In2S3 in R-3c by HSE06@PBE -> theoretical band gap 1.09 eV; vs expt.: In2S3 (β, I41/amd): band gap 2.1 eV (indirect)
HfZrTaSe6 in P312, sheet, 1 layer by rev-vdW-DF2 -> density of states within about 0.2 eV of the Fermi level 0.400 states/eV per atom
ScGaInN3 in Pm by RPBE (remark: doubtful: it includes the strain energy of another functional's geometry) -> formation energy -0.28 eV per atom
Li₄RhH₄ in I4/m, substitutional N on the H site (N(H)), 1 out of 16 by AM05 -> density of states within about 0.4 eV of the Fermi level 0.135 states/eV per atom